Calculated properties

Compound  Space group  System  Theory  Minimum optical phonon frequency ω_min at the Γ point (imaginary modes negative) [cm-1]
KYSn2O6  P4/mmm, #123  -  MACE-MPA-0 (machine-learned potential)  -120.4
TiS2  P63/mmc  -0.5% uniaxial strain along [0001]  DFT (LDA)  21.99
Sr2RuSnO6  Fm-3m, #225  -  MACE-MPA-0 (machine-learned potential)  -174.3
In2AlAs3  I-4m2, #119  -3.6% biaxial strain in the (110) plane  DFT (r2SCAN)  49.68
Ga2NP  P3m1, #156  -  DFT (LDA)  89.71
GaSe  -  atomically thin sheet  DFT-PBEsol  53.54
ScBN2  R3m, #160  -  MACE-MPA-0 (machine-learned potential)  151.9
tetragonal ZrOS  P4/nmm  -3% uniaxial strain along [110], other dimensions held  DFT (r2SCAN)  170.6
hexagonal ZnSe  -  +2.4% biaxial strain in the (10-10) plane  PBEsol+D3  44.00
ordered Sb2Se0.5Te2.5  -  atomically thin sheet, +0.5% biaxial strain in its plane  DFT-PBE  35.56
ordered HgS0.5Se0.5  P3m1, #156  -  Stillinger-Weber (force field)  33.90
V6PtSi  Pm-3, #200  -  DFT-PBE  120.2
LaYAl2O6  P4/mmm  -  SevenNet-0 (machine-learned potential)  -85.95
rock-salt ZrN  Fm-3m, #225  -1.6% uniaxial strain along [001]  SevenNet-l3i5 (machine-learned potential)  451.9
Mg4PBr5  P-62m  on the lattice of Mg4PCl5  DFT (r2SCAN)  34.22
In2NP  P-4m2  -  DFT (r2SCAN)  89.44
NiAs-type NbS  P63/mmc, #194  +3% biaxial strain in the (0001) plane  DFT (r2SCAN)  146.0
Co4HfZrSi4  Cmmm  -  PET-OMat-S (machine-learned potential)  97.80
MnP-type NiSi  Pnma  +2% biaxial strain in the (001) plane  DFT-PBE  149.2
ordered Ba0.5Sr0.5HfO3  R3m, #160  -  DFT (LDA)  -146.1
SnPtS2Se2  Pm, #6  at 8 GPa  PBE+D3(BJ)  99.78
InGaAlAs3  P3m1  -  GFN1-xTB (tight binding)  14.07
Zr2PtAg  P4/mmm  -  PET-OMat-S (machine-learned potential)  67.59
TiMoN2  P4/mmm, #123  -  DFT-PBEsol  -226.9
Be3ZnO4  Amm2, #38  +2.25% uniaxial strain along [010]  MACE-MPA-0 (machine-learned potential)  112.2
CdCl2-type CoCl2  -  -1.6% uniaxial strain along [11-20]  rVV10  150.5
PbLaAlO4  I4mm, #107  -  SevenNet-0 (machine-learned potential)  34.87
ordered Ge0.5Sn0.5Te2  -  atomically thin sheet  DFT-PBEsol  27.79
CaF2-type NiSi2  -  -1.5% uniaxial strain along [001]  DFT (LDA)  314.6
ZrBeSi  P63/mmc, #194  -3% biaxial strain in the (11-20) plane  PET-MAD-S 1.6 (machine-learned potential)  190.9
OsGe  P213, #198  +1.6% biaxial strain in the (111) plane, other dimensions held  DFT-PBEsol  93.28
ordered In0.5Al1.5O3  R3, #146  -  SevenNet-0+D3(BJ) (machine-learned potential)  168.7